DFT results

Crystal  Symmetry  Functional  Remark  Formation energy [eV per atom]
Co4ZrGe6  I-42m, no. 121  r2SCAN  -  -0.2
Al3CuPd4  P4/mmm, no. 123  r²SCAN+SOC  doubtful: it includes the strain energy of another functional's geometry  -0.8
Pd6Sc3Lu2Y  Immm, no. 71  optB88-vdW  doubtful: it includes the strain energy of another functional's geometry  -1.0
Pd2PtLa2  Immm, no. 71  MACE-MPA-0 (machine-learned potential)  -  -0.9
ScTeSe  Cmcm, no. 63  SOGGA  doubtful: it includes the strain energy of another functional's geometry  -1.2
InMgSr3  Cmcm, no. 63  SevenNet-l3i5 (machine-learned potential)  -  -0.2
Ti5Se3S  Cm, no. 8  TM  doubtful: it includes the strain energy of another functional's geometry  -1.2
IrFeV4Ta2  Pm, no. 6  r2SCAN  -  -0.2
In3La4  R-3, no. 148  HSE06  doubtful: it includes the strain energy of another functional's geometry  -0.5
K5LiSb2  R-3m  SevenNet-0 (machine-learned potential)  -  -0.4
BaScAuTe3  P21/m  HSE06  -  -1.3
La6AlLuO2  Pmma, no. 51  r²SCAN+D3(BJ)  -  -1.3
IrAsTe  P2_13, no. 198  vdW-DF2  -  -0.2
MoRh3Zn2  P4/mmm  LDA  doubtful: it includes the strain energy of another functional's geometry  -0.3
Mg3SrC8  Cm, no. 8  BEEF-vdW  doubtful: it includes the strain energy of another functional's geometry  0.2
GaZnNO  Pmc2_1, no. 26  HSE06  -  -1.0
Ga2Al2Se4TeS  P1, no. 1  HSE06  -  -0.8
MnCuCs2I6  I4/mmm, no. 139  PBEsol  -  -1.0
Al5Ni2  C2/c, no. 15  LDA  doubtful: it includes the strain energy of another functional's geometry  -0.5
Ir2HfSc  P4/mmm, no. 123  vdW-DF-cx  doubtful: it includes the strain energy of another functional's geometry  -1.0
TaHfSi  P4/mbm, no. 127  r2SCAN  -  -0.7
Rh2Mg2Si  P4/mbm, no. 127  PBEsol  -  -0.6
PdNiHf10  C2/m, no. 12  PBEsol  -  -0.1
RbCs3Se12  P1, no. 1  PBEsol  -  -0.5
AlNb4GeC2  P-6m2, no. 187  HSE06  -  -0.7
Sn3Sr2O8  C2/m, no. 12  SevenNet-l3i5 (machine-learned potential)  -  -2.1
Fe2MnGe  F-43m, no. 216  LDA  doubtful: it includes the strain energy of another functional's geometry  -0.1
Al4CuNi2Pt  P4mm, no. 99  PBEsol  -  -0.6
Zr2MoGe2  P4/mbm  SevenNet-0 (machine-learned potential)  -  -0.7
GaZn5Ca6  Cmmm, no. 65  r2SCAN  -  -0.3
Ag2Ni4MgLi11  Cm, no. 8  HSE06  doubtful: it includes the strain energy of another functional's geometry  0.1
GaInSTe  R3m, no. 160  PET-MAD-S 1.6+D3(BJ) (machine-learned potential)  -  -0.6